Calculated properties

Fe₃Al₂Si₄ (010) on top of Bi₂Se₃ (0001)
functional: r2SCAN+rVV10
remark: this method failed a lab check: work of separation
interface separation energy: 1.47 J/m2

LuS (100) on top of SiC (100) (F4̄3m)
functional: r2SCAN+rVV10
minimum distance across the interface d_min: 2.14 Å

Ti₃Se₄ (101̄0) on top of Hf (0001)
functional: r2SCAN+rVV10
interface separation energy: 2.27 J/m2
minimum distance across the interface d_min: 2.57 Å
work function of the film minus that of the substrate: -0.00248 eV

Ag (111)/NaLuS₂ (0001) interface
functional: r2SCAN+rVV10 with HSE06 band edges
remark: this method failed a lab check: a barrier's change between two metals on one substrate
Schottky barrier Φn: 2.65 eV
Schottky barrier Φp: 0.598 eV

ScAs (100) on top of VIr₃ (100)
functional: r2SCAN+rVV10
interface separation energy: 3.81 J/m2
minimum distance across the interface d_min: 2.56 Å
work function of the film minus that of the substrate: -0.886 eV

Al (Fm3̄m, #225)
functional: DFT (r2SCAN)
formation enthalpy: 0.00 eV/atom

ZrNCl on SnSe
functional: r2SCAN+rVV10
remark: unreliable, as it has next to no gap
adhesion energy: 14.6 meV/Å^2
interlayer distance: 3.41 Å
interfacial dipole step ΔV: 0.246 eV

K/BeTe (001) contact
functional: r2SCAN with HSE06 band edges
remark: this method failed a lab check: a barrier's change between two contacts on one III–V crystal; this method failed a lab check: a barrier's change between two nitrides or other such compounds on Si or Ge
Schottky barrier Φn: 2.15 eV
Schottky barrier Φp: 0.255 eV